We ran DD-PBE0 on HSE06 geometries on Ca on Si's site in 4H-SiC [P63mc] (4H polytype, charge 0, spin 1, on the quasi-cubic site of Si, about Cs symmetry, nucleus: C with 3 Si at 1.84 to 1.86 Å and 1 Ca at 2.24 Å, with the most spin, mean of 2 alike) and found that its isotropic ¹³C hyperfine coupling a is 25.9 MHz, its axial ¹³C hyperfine coupling b (A∥ = a + 2b) is 26.5 MHz and its net spin on the atom (in its Voronoi cell) is 0.555 electrons. When Al on C's site next to S on C's site in C [Fd-3m] (charge 0, spin 1/2, about Cs symmetry, nucleus: C with 4 C at 1.53 to 1.55 Å, 3.02 Å from the atom with the most spin, mean of 2 alike) is calculated with r²SCAN on HSE06 geometries (remark: in a test radical the isotropic part was over 25% off the all-electron value), the isotropic ¹³C hyperfine coupling a is 15.6 MHz and the axial ¹³C hyperfine coupling b (A∥ = a + 2b) is 0.66 MHz.